Calculated properties

Crystal & Space group & Functional & Average Bader volume of Ti [Å³] & Average Bader volume of Co [Å³] & Average Bader volume of Al [Å³] & Average Bader volume of C [Å³] \\
\hline
Ti₃CoAl₂C & Fd3̄m & r2SCAN & 10.4 & 24.9 & 10.8 & 14.5 \\